compound; case; method; remark; result
Si3N4 capped with SiO2; "added O atom (bonded to 1 Si at 1.63 Å; 0.7 Å into the amorphous SiO2 from the interface) at a Si dangling bond (backed by two N and one O) with added O (charge 0; spin moment 1 μB; at the interface) in a stack"; DFT-HSE06; "one small model of the interface; a lower structure may be missing"; intrinsic-atomic-orbital (IAO) charge of O (ground state) -0.52 e
alpha-quartz silicon dioxide; fluorine-on-oxygen substitution next to a sulfur-on-oxygen substitution, overall spin moment 1 μB when the defect charge is 0, 0 μB when it is -1, metastable arrangement when it is -1; HISS; "one charge is never the lowest (negative U); such values missed their lab check"; "vertical emission energy if radiative (electron capture at charge 0) 0.65 eV; vertical photoionization energy (electron release from charge -1) 5.25 eV; vertical emission energy if radiative (hole capture at charge -1) 3.73 eV; vertical photoionization energy (hole release from charge 0) 8.33 eV"
the reaction Ru(cymene)(chd)* + O* → Ru(cyclo[CH2CHCHCHCHCH])(cymene)* + OH* on Ru(10-15) precovered with 5.9 O per nm²; 1.69 nm² cell, chd: 1,3-cyclohexadiene, cymene: p-cymene; rev-vdW-DF2; "this method missed its lab check on clean surfaces' barriers; the barrier may be far too high, as the path may not begin at the reactant's lowest pose; the layer rearranges into a higher form than its reference, and a lower one may exist; the search may have missed a lower arrangement of the layer; the clean surface's cell may differ in width"; energy of the transition state less that on the clean surface, both relative to the gas 3.43 eV
In-Ga-Zn oxide (amorphous, 1:3:2 metal atomic ratio); O atom (neighbours Ga at 1.86 Å (which has 4 O), Zn at 2.03 Å (4 O), Zn at 2.11 Å (4 O), In at 2.27 Å (6 O)), pristine structure from quench run 8; DFT-r2SCAN; "not checked against measurements; a learned potential made the glass"; initial-state O 1s binding-energy shift (relative to its element's mean in the defect-free film) 0.34 eV
reaction Ni(CH2CHCH2)(Cp)* → Ni(CH2CHCH2)* + (Cp)* on Ni-terminated δ-Ni2Si(100) (axes b < a < c) precovered with 5.7 CH3 per nm²; surface cell area 1.05 nm²; RPBE//rev-vdW-DF2; "the layer rearranges into a higher form than its reference, and a lower one may exist; no saddle, and the path may rise further; the reactant is unbound in this method, so this means little"; energy of the proposed path's top above the adsorbed reactant 1.16 eV
a-InGaZnO4 model prepared by cooling at 3 K/ps; O atom (neighbours Ga at 1.96 Å (which has 5 O), In at 2.16 Å (6 O), In at 2.21 Å (6 O), In at 2.26 Å (5 O)), quenched sample no. 6, free of defects, convolved with a 1 eV broadening function, energies calibrated on the observed peak of ZnO; LAK with a full core hole on r2SCAN geometries; "such values missed their lab check; a learned potential made the glass"; "onset of the O K-edge absorption (where the cross-section reaches 0.25 Mb) 532.06 eV; centroid of the O K-edge absorption (over 528 to 548 eV) 538.46 eV; peak energy of the O K-edge absorption (1st of 3 peaks) 533.8 eV; peak energy of the O K-edge absorption (2nd of 3 peaks) 537.2 eV; peak energy of the O K-edge absorption (3rd of 3 peaks) 539.4 eV"
B at the Σ17 (410) symmetric tilt grain boundary about [001] in fcc Cu; interstitially segregated, 3.79 solute atoms per square nanometre; DFT-r2SCAN; -; "shortest B-Cu distance 2.10 Å; Bader charge of the B solute -0.36 e; expansion normal to the boundary, relative to the clean one 0.14 Å"
monoclinic (P21/c) Hf0.25Zr0.75O2 with Ti on 3.12% of the cation sites; stress-free, one quasi-random Zr24Hf7TiO64 cell; r2SCAN+rVV10; not checked against measurements; "Hill bulk modulus 172 GPa; Hill shear modulus 94 GPa"